First-principles data

| formula | space group | system | theory | result | expt. |
|---|---|---|---|---|---|
| Sn2SSe | Pmn21 | - | PET-MAD-S 1.6 (machine-learned potential) | cell volume per atom 26.8 Å³/atom | - |
| Ti | P6/mmm | (10-10) surface, 12.9 Å film | RPBE | E_surf 1.92 J/m2 | Ti (phase not stated): mean surface energy = 1.7 J/m² (high temperature, printed temperature unit doubtful) |
| WMoN2 | Imm2 | (100) surface, 7.2 Å film | PET-OMAD-S (machine-learned potential) | E_surf 2.02 J/m2 | - |
| GeSb2S4 | R3m | Se-on-S substitution (site 2 of 4), 1 out of 16 | r2SCAN+rVV10 | computed max. energy gap near E_F 0.341 eV; computed energy separation between the highest filled and lowest empty states 0.341 eV | - |
| Sc2CSe | R3m | (11-20) surface, 11.4 Å film | DFT-PBE | E_surf 0.10 J/m2 | - |
| MoW2Si6 | Fmmm | - | DFT (r2SCAN) | ΔH_f -0.36 eV atom⁻¹ | - |
| SnGeTe2 | Pm | - | DFT-PBEsol | cell volume per atom 29.1 Å³/atom | - |
| TiSe2 | - | two-dimensional crystal | GFN1-xTB (tight binding) | DOS near E_F (about ±0.4 eV) 0.929 states/eV per atom | - |
| FeAuSe2 | R3m | - | SevenNet-0 (machine-learned potential) | frequency of the lowest Γ-point optical mode (negative values denote imaginary frequencies) 38.90 1/cm | - |
| wurtzite GaP | P63mc | (10-10) surface, 6.6 Å film | rSCAN | ionization potential 5.65 eV | GaP (F-43m): ionisation energy = 6 eV (approximate) |
| Al2CuAg | P2/m | Ge-on-Al substitution (next to 2 Ag, 6 Al and 4 Cu), doped with 25% germanium, biaxially strained by +2.4% in the ordered crystal's own (001) plane | LDA (VWN) | DOS near E_F (about ±0.4 eV) 0.343 states/eV per atom | - |
| Al2O3 | - | (0001) film, about 9 Å thick, with In for the outermost Al | AM05 | ionization potential 4.48 eV | - |